DFT results

- [Hf(HPO4)(OH)3(H2O)2]⁻ anion in water, distorted octahedral, singlet, ligand bound by 1 phosphoryl O, protonated at phosphoryl O; ligand, in any protonation state: phosphate: ωB97M-V/SMD//B3LYP-D4 with no outer waters Wiberg bond order from Hf to the ligand's phosphoryl O 0.57, WBI_min(Hf–OH) 0.80, maximum hafnium–hydroxide bond order (Wiberg) 0.83, WBI_min(Hf–OH2) 0.31, largest Hf–O(water) Wiberg bond index 0.32
- [Hf(HPO4)(OH)4(H2O)]²⁻ anion in water, octahedral, singlet, ligand bound by 1 phosphoryl O, protonated at phosphoryl O; ligand, in any protonation state: phosphate: ωB97M-V/SMD//B3LYP-D4 with no outer waters Wiberg bond order from Hf to the ligand's phosphoryl O 0.54, WBI_min(Hf–OH) 0.58, maximum hafnium–hydroxide bond order (Wiberg) 0.79, Wiberg bond index for Hf–O(aqua) 0.29